At the HISS level, the (110) surface of FeRhPdZn (F-43m) (6.3 Å film) (remark: doubtful: it includes the strain energy of another functional's geometry) shows a specific surface energy of 1.53 J/m2.
According to HSE06, Co3 Ru1(11-20) surface (P-6m2, No. 187) (d_slab = 5.1 Å) has a density of states N(E) averaged over approximately E_F ± 0.2 eV of 0.348 states/eV per atom, a spin polarisation near the Fermi level of -22.68 % and a maximum spin magnetic moment on a single atom of 2.183 μ_B.
According to MS1, As1 B3 P1 Sb1(010) surface (Cm, No. 8) (d_slab = 5.1 Å) has a WF of 5.56 eV.
According to r²SCAN, a substitutional N impurity at the S site (site 3 of 4) in Li1 Mo1 S2 (P-1, No. 2) (on 1 of 24 sublattice sites) has a length of lattice vector a of 6.239 Å, a cell length b of 6.669 Å, a cell length c of 6.777 Å, an average nearest-neighbor distance at the 6-coordinate dopant site of 2.380 Å and an atomic volume change ΔΩ/Ω_0 of -0.556 %.
At the HSE06 level, a thin film exposing the (010) face of Ru1 Ta1 (approximately 10 Å thick) shows a WF of 3.86 eV.
According to r²SCAN, a thin film exposing the (100) face of Cl1 Hg1 Tl1 (approximately 9 Å thick, indexed in the ordered unit cell, with F on the outermost Cl sites) has a conduction band minimum below the vacuum level of 3.14 eV.
According to PBEsol, Co2 Ni1 Pd1 (P-6m2, No. 187) has a transverse elastic wave velocity in the polycrystal of 2.986 km/s and a Θ_D (elastic) of 439.3 K.
At the r²SCAN level, the (101) surface of ScZrTe (P4/nmm) (10.9 Å film) shows a specific surface energy of 1.50 J/m2.